Computed values

Calculations on a C self-interstitial neighboring a Ti atom occupying a Si lattice site in 4H-SiC (4H polytype, charge 0, on the Si site with 4 C at 1.88 to 1.89 Å and the C site with 4 Si at 1.89 Å) with r²SCAN (remark: such values missed their lab check) yield an initial-state C 1s core-level binding energy shift relative to the pristine crystal for an atom 1.0 Å from the defect center of 0.80 eV, an initial-state C 1s core-level binding energy shift relative to the pristine crystal for an atom 1.4 Å from the defect center of -0.03 eV, an initial-state C 1s BE shift vs. the perfect crystal (avg. of 2 atoms, 2.2 Å from defect center) of -0.57 eV, an initial-state Si 2p core-level binding energy shift relative to the pristine crystal for an atom 2.7 Å from the defect center of -0.37 eV, an initial-state C 1s core-level binding energy shift relative to the pristine crystal for an atom 2.8 Å from the defect center of -0.94 eV and an initial-state Si 2p BE shift vs. the perfect crystal (avg. of 2 atoms, 2.8 Å from defect center) of -0.03 eV.